When an yttrium–gallium defect pair (Y_{Al}–Ga_{Al}) in sapphire (Al2O3) (charge -1, spin 1/2, about C1 symmetry, nucleus: O with 3 Al at 1.83 to 1.97 Å and 1 Ga at 1.88 Å, 1.88 Å from the atom with the most spin) is calculated with HSE06 (remark: this charge is never the stable one), the p-orbital spin population in the atom's PAW sphere is 0.025 electrons.

We ran HSE06 on N on O's site next to Y on Zr's site in monoclinic ZrO2 (P21/c) (charge -1, spin 1/2, on the O site with 4 Zr at a mean 2.21 Å, about C1 symmetry, nucleus: O with 3 Zr at 2.13 to 2.24 Å and 1 Y at 2.29 Å, 2.81 Å from the atom with the most spin) (remark: this charge is never the stable one) and found that its p-orbital spin population in the atom's PAW sphere is 0.017 electrons.

When a K substitutional on Zn in ZnO (charge 0, spin 1/2, about Cs symmetry, nucleus: O with 3 Zn at 2.04 to 2.07 Å and 1 K at 2.39 Å, with the most spin) is calculated with HSE06, the p-orbital spin population in the atom's PAW sphere is 0.677 electrons.

We ran HSE06 on Mn on Ga's site next to Sc on Ga's site in wurtzite GaN (P63mc) (charge -1, spin 5/2, about Cs symmetry, nucleus: N with 3 Ga at 1.90 to 1.91 Å and 1 Mn at 2.07 Å, 2.07 Å from the atom with the most spin) and found that its p-orbital spin population in the atom's PAW sphere is 0.014 electrons.

When a germanium–iron defect pair (Ge_{Ga}–Fe_{Ga}) in β-Ga2O3 (charge 0, spin 2, on the Ga site with 4 O at a mean 1.84 Å and the Ga site with 6 O at a mean 2.00 Å, about C1 symmetry, nucleus: O with 2 Ga at 1.81 Å and 1 Fe at 2.00 Å, 2.0 Å from the atom with the most spin) is calculated with HSE06, the p-orbital spin population in the atom's PAW sphere is 0.031 electrons.

We ran HSE06 on an yttrium–magnesium defect pair (Y_{Al}–Mg_{Al}) in AlN (charge 0, spin 1/2, about Cs symmetry, nucleus: N with 3 Al at 1.85 to 1.88 Å and 1 Y at 2.14 Å, 3.7 Å from the atom with the most spin, mean of 2 alike) and found that its p-orbital spin population in the atom's PAW sphere is 0.015 electrons.

We ran HSE06 on a silicon–scandium defect pair (Si_{Hf}–Sc_{Hf}) in ordered Hf0.5Zr0.5O2 (Pc, no. 7) (polar orthorhombic phase, Hf and Zr in alternate (001) planes, charge 0, spin 1/2, about C1 symmetry, nucleus: O with 1 Si at 1.76 Å, 1 Zr at 2.50 Å and 1 Sc at 2.80 Å, with the most spin) (remark: a lower, rearranged state exists) and found that its p-orbital spin population in the atom's PAW sphere is 0.607 electrons.

When a silicon–beryllium defect pair (Si_{B}–Be_{B}) in hexagonal BN (at the measured lattice, charge -1, spin 1/2, about C1 symmetry, nucleus: N with 2 B at 1.42 to 1.43 Å and 1 Si at 1.70 Å, 1.7 Å from the atom with the most spin) is calculated with HSE06 (remark: this charge is never the stable one), the p-orbital spin population in the atom's PAW sphere is 0.030 electrons.